ZrSiO4 (I41/amd), La on Zr's site next to N on O's site, charge +1, spin 1/2, about C1 symmetry, nucleus: Zr with 7 O at 2.04 to 2.50 Å and 1 N at 2.26 Å, 2.26 Å from the atom with the most spin by r²SCAN on HSE06 geometries (remark: a lower, rearranged state exists) -> ⁹¹Zr nuclear quadrupole coupling constant (NQCC) 26.2 MHz, integrated spin magnetization in the atom's Voronoi volume 0.003 electrons
CF2 adsorbate on a clean TiO2(001) substrate (anatase phase), coverage 0.78 per nm², reacted: split into CF (on O and Ti) and F (on Ti), 1 C-F bond opened by rev-vdW-DF2//r²SCAN+rVV10 (remark: not checked against measurements; the real surface's reconstruction is left out; the surface is metastable, as it has a lower form; other products may be lower) -> energy of reactive adsorption from the gas phase, negative for exothermic adsorption -3.40 eV
Ru2Al3 (No. 139), osmium incorporated on the aluminum sublattice (Os_Al), energetically preferred site among the inequivalent ones by RPBE on r²SCAN geometries (remark: not checked against measurements) -> defect formation energy of dissolved Os, chemical potentials fixed by bulk Os and bulk Al 2.46 eV
the aqueous cleavage of the Si-O bond of Si(OH)F2-OH by F⁻, 3 further explicit waters, etchant at 1 mol/L, associative path by ωB97M-V/C-PCM//B3LYP-D4 (remark: this method missed its lab check; the change with temperature is unreliable) -> log10 of the per-bond transition state theory rate in s⁻¹ at 80 °C in 1 M etchant 1.3
SiH2CH3 adsorbed on Si-terminated tetragonal WSi2(112) precovered with 4.0 N(CH3)2 per nm², 1.24 nm² cell by RPBE//rev-vdW-DF2 (remark: the same calculation in rev-vdW-DF2 missed its lab check on clean surfaces) -> ΔEf (vs. CH4(g), SiH4(g), H2(g)) 0.92 eV
amorphous In-Ga-Zn oxide (In:Ga:Zn = 2:3:1), In atom (bonded to 5 O; 3.99 Å from the defect) at an O vacancy (charge 0; the missing O was bonded to 2 Ga and 1 Zn; nearest metals Ga at 1.5 Å, Zn at 1.8 Å, In at 2.5 Å, Ga at 3.0 Å and Zn at 3.2 Å) by r2SCAN meta-GGA (remark: not checked against measurements; a learned potential made the glass; with the core hole its sign may differ) -> initial-state chemical shift of the In 1s binding energy from its mean in the defect-free film -0.17 eV, initial-state In 1s core-level shift (CLS) from the same atom's binding energy in the pristine structure -0.12 eV
interstitial H near the interface of amorphous SiO2 on β-Ga2O3(-201), 0.1 Å into the β-Ga2O3 from interface 2, bonded to 1 O at charge +1, bonded to 1 Ga at charge -1 by HSE06 hybrid DFT (remark: one site in one model; its depth differs with its charge; this method missed its lab check; includes rebonding) -> ΔQ (+1/-1) 7.9 amu^½ Å
(110)-oriented molybdenum with 14.3 × 10¹⁴ hydrogen atoms/cm² added to its bare surface, recoil ejection of MoH from the surface, 8.426 eV outward recoil normal to the surface applied to all of MoH including shared ligands, one trajectory, 10 Mo-Mo, 2 Mo-H, 2 H-Mo bonds to the surface, Mo 1.08 Å below the highest atom, A = 0.84 nm², T = 0 K, fragment tracked as kicked atoms plus retained ligands, lost pieces excluded by r²SCAN molecular dynamics -> perpendicular kinetic energy of the ejecting fragment, t = 13.99 fs 7.14 eV, perpendicular kinetic energy of the ejecting fragment, t = 27.19 fs 5.75 eV, perpendicular kinetic energy of the ejecting fragment, t = 42 fs 4.78 eV, perpendicular kinetic energy of the ejecting fragment, t = 60.69 fs 3.40 eV, perpendicular kinetic energy of the ejecting fragment, t = 80.46 fs 2.23 eV, perpendicular kinetic energy of the ejecting fragment, t = 109.06 fs 1.34 eV
thermal ALD of ZrSi2 on Si-terminated ZrSi2(021) (axes c < a < b) from Zr(CH3O)(MeCp)2(CH3), then SiH3N(CH3)2, doses: 10 Pa for 2 s then 100 Pa for 10 s, with 5 s purges by a mean-field microkinetic model on optB88-vdW//rev-vdW-DF2 (worse than guessing on published processes) (remark: this model missed its lab check; the model has no sink for the precursor's carbon, so any that stays limits growth; no growth of ZrSi2, with solid Si3N4 favoured; that may be false, as this functional puts deposition too far uphill) -> net per-cycle Si growth at 100 °C 0.00 atoms/nm², net per-cycle Zr growth at 100 °C 0.00 atoms/nm², net per-cycle Si growth at 200 °C 0.00 atoms/nm², net per-cycle Zr growth at 200 °C 0.00 atoms/nm²
substitutional Nb on the Ti site 4.5 Å below the Si-terminated C49-TiSi2(021) surface, axis setting a < c < b by rev-vdW-DF2 (remark: this method missed its lab check on pure metals; the real surface would probably be partly covered by its own adatoms) -> energy to replace one titanium atom with niobium using the elemental solids as reservoirs 0.31 eV
initially bare monoclinic WO3(001), after adsorbing 3.7 HF per nm², 1.08 nm² cell by r²SCAN+rVV10 (remark: from a provisional projection) -> mean F-W ICOHP for added F bonded to 1 W -6.11 eV, mean F-W bond order (ICOBI) for added F bonded to 1 W 0.69
amorphous Si3N4 with 4.3 NH2 and 4.3 NH per nm², C atom (in a molecule with no bond to the surface; bonded to 2 H and 2 C; 2.4 Å above the adsorbate-free surface's top heavy atom) of intact adsorbed Ru(EtCp)2, coverage 0.86 per nm² by PBEsol ΔSCF on r²SCAN+rVV10 geometries (remark: its lab check passed, but had no case like this; one small patch, and a learned potential made the glass; the surface is metastable, as it has a lower form) -> BE(C 1s) relative to E_vac of the surface prior to adsorption (single-line experimental calibration) 289.53 eV